| crystal | space group | case | functional | remark | result |
|---|---|---|---|---|---|
| Os–I bond scission on electron attachment to gas-phase OsI giving Os⁻ and neutral I | - | - | r2SCAN-D4//ωB97X-D3(BJ) | not checked against measurements; an electronic state is unsure | 0 K thermochemical threshold energy 1.62 eV |
| SnGaCa | P6₃/mmc | - | r²SCAN | - | lattice constant a 4.467 angstrom; unit cell dimension c 17.763 angstrom |
| two-atom system of uncharged Pd and Hf in free space | - | lowest electronic state found, head-on collision, by centre-of-mass energy | scalar-relativistic ωB97M-V | not checked against measurements; lacks spin-orbit coupling, which matters here | turning-point distance for a collision energy of 1 eV 1.842 angstrom; turning-point distance for a collision energy of 3 eV 1.759 angstrom; turning-point distance for a collision energy of 10 eV 1.603 angstrom; turning-point distance for a collision energy of 30 eV 1.409 angstrom; turning-point distance for a collision energy of 100 eV 1.166 angstrom |
| α-cristobalite SiO₂ (101) with silanol number αOH = 4.9 nm⁻² (single silanols) | - | C atom (bonded to 3 H and C; one of 4 alike) of intact adsorbed Ti(OEt)4, coverage 0.61 per nm² | r2SCAN ΔSCF on r2SCAN+rVV10 geometries | not checked against measurements | core-level C 1s binding-energy shift (relative to C bonded to 3 H and C in gaseous Ti(OEt)4) -0.42 eV; initial-state part of the C 1s shift (relative to C bonded to 3 H and C in gaseous Ti(OEt)4) 0.17 eV; final-state (screening) part of the C 1s shift (relative to C bonded to 3 H and C in gaseous Ti(OEt)4) -0.59 eV |
| InGaZnO₄ in a low-density amorphous state at 5.24 g/cm³ | - | Zn atom (bonded to 4 O at 1.94 to 2.04 Å), defect-free, quenched sample 2 | HSE06 on r2SCAN geometries | such values missed their lab check; a learned potential made the glass; the sign means little, as η is near 1 | ⁶⁷Zn quadrupolar coupling constant C_Q -13.8 MHz |
| amorphous In-Ga-Zn oxide (In:Ga:Zn = 1:3:2) | - | Ga atom (neighbours O at 1.86, 1.86, 1.89 and 1.98 Å; nearest metal Ga at 2.98 Å; 2.1 Å from the defect) at an O vacancy (charge +1; the missing O was bonded to 1 In and 2 Ga; nearest metals In at 2.1 Å, Ga at 2.1 Å, Ga at 2.8 Å, Ga at 3.2 Å and Ga at 3.3 Å) | LAK on r2SCAN geometries | not checked against measurements; a learned potential made the glass; it may ionize in a larger cell; the isotropic part lacks core polarization; this form is never the stable one in HSE06 | isotropic ⁶⁹Ga hyperfine interaction A_iso 185 MHz; ⁶⁹Ga principal HFCC (smallest in magnitude) 174 MHz; principal ⁶⁹Ga HFCC (middle in magnitude) 174 MHz; gallium-69 principal hyperfine parameter A of largest magnitude 206 MHz |
| amorphous In-Zn-O with In:Zn = 1:3 | - | Zn atom (bonded to 3 O and 1 H; to 4 O without the defect; 1.81 Å from the defect) at an O vacancy holding two H (charge +2; as one H on metal and a hydroxyl; the missing O was bonded to 1 In and 3 Zn; nearest metals Zn at 2.0 Å, Zn at 2.3 Å, Zn at 2.4 Å, In at 2.4 Å and Zn at 3.2 Å) | r²SCAN | not checked against measurements; a learned potential made the glass; without the cell's charged background, about 0.2 eV higher per unit of positive charge; with the core hole its sign may differ | initial-state Zn 1s binding energy relative to the average for zinc in the defect-free film 0.73 eV; ΔEB(Zn 1s, initial state) with respect to the same site in the defect-free cell 0.89 eV |
| hydroxylated m-ZrO₂(-111), bridging OH coverage 4.5 nm⁻² | - | MoCl5 adsorbed on a full inhibitor layer of trimethoxy(propyl)silane (bound by Si(nPr)(OMe)3 + H* → SiC5H13O2* + CH4O; 2.3 per nm²), 1.33 nm² cell | r2SCAN+rVV10 | not checked against measurements; includes a rearrangement of the surface | adsorption energy of the intact molecule, negative when bound -0.48 eV |
| bare copper(111) | - | reaction [CH3O3S]* + Ru(tmm)(CO)3 → [CH3O3S]Ru(tmm)(CO)2* + CO (Ru(tmm)(CO)3 = tricarbonyl(trimethylenemethane)ruthenium) at a full inhibitor layer of methanesulfonic acid (bound by MeSO3H → CH3SO3* + ½ H2; 5.4 per nm²), 1.48 nm² cell | rev-vdW-DF2//r2SCAN+rVV10 | not checked against measurements; the reference layer relaxed to a lower form | reaction energy to the adsorbed products, relative to the separated reactants 1.03 eV; energy of the separated products relative to the separated reactants 1.20 eV |
| TiN(001)/a-HfO₂/TiN(001) stack with an interstitial O | - | 1.9 Å from the electrode's outer plane at interface 2, 8.6×10¹³ per cm² | LAK | one site in one model; the defect moves or rebonds away from this site; includes a wider rearrangement of the stack; not checked against measurements | E_f(EF,electrode) relative to molecular O₂ -4.94 eV |
| aqueous cleavage of the Si-Si bond of SiH-Si under the dimer of a nine-atom cage cut from Si(100) and capped with H (a cluster model of silicon) by HF | - | 3 further explicit waters, etchant at 1 mol/L, direct path with no adduct | ωB97M-V/SMD//B3LYP-D4 | this method missed its lab check; rough, as its top isn't a saddle | ΔG‡(25 °C, largest rise from reactants or any earlier minimum) 114.5 kJ/mol; lg(k/s⁻¹) per bond from Eyring theory at 25 °C and c(etchant) = 1 mol/L -7.3; log_10 of the per-bond second-order Eyring rate constant (M⁻¹ s⁻¹) at 25 °C in the dilute limit -7.3 |
| VN | P-6m2 | dissolved Ru, rich limits set by the pure elements or spontaneous vacancies, ignoring other compounds | optB86b-vdW on r2SCAN geometries | the same calculation in r2SCAN missed its lab check | equilibrium activation energy Q for diffusion via V vacancies in the V-rich limit, measured from its lowest-energy site 7.13 eV; activation energy for V-vacancy-mediated diffusion at equilibrium under N-rich conditions, referenced to the most stable site 4.39 eV |
| SiI4 adsorbed on Si-terminated Mo3Si(110) | - | - | RPBE//rev-vdW-DF2 | the same calculation in rev-vdW-DF2 missed its lab check; some starts fell apart, so it may be short-lived | adsorption energy (negative values indicate binding) -0.92 eV; E_form (ref. HI(g), SiH₄(g), H₂(g)) -3.24 eV |
| polar orthorhombic (Pca21) Hf₀.₅Zr₀.₅O₂ with Sr on 3.12% of the cation sites and compensating vacancies on 1.56% of the O sites | - | (001) film at +3% biaxial strain, one quasi-random Zr16Hf15SrO63 cell, single domain, axis 1 the long one and 3 along the polarization as counted from fluorite | GGA-PBEsol | not checked against measurements | out-of-plane d33,f of a substrate-clamped film -9.39 pm/V |
| porous organosilicate glass (SiCOH) with two methyl groups to three Si (modelled as Si27C18O45H54) | - | reaction Si-O + HF → Si-F + H-O of one molecule with one Si-O bond, at one 1.62 Å bond picked as typical, with the attacked Si bonded to 3 O and 1 C, and the leaving O to 2 Si at an angle of 141° to the bond, at the transition state | r2SCAN+rVV10 | the glass is a bond-switching model | Bader charge on Si at the site of attack 3.14 e; QTAIM charge of the leaving O atom -1.55 e; QTAIM charge of the molecule's F atom -0.81 e; Bader effective charge of the H atom that undergoes transfer 0.68 e |
| vapor-phase conversion of GeCl₄ and SiH₃N(CH₃)₂ into GeCl₃N(CH₃)₂ and SiH₃Cl by exchange of ligands | - | - | ωB97M-V//ωB97X-D3(BJ) | not checked against measurements; part of the path wasn't followed, so the barrier may be higher | enthalpic barrier at 298 K from infinitely separated reactants along the singlet reaction path 51.4 kJ/mol |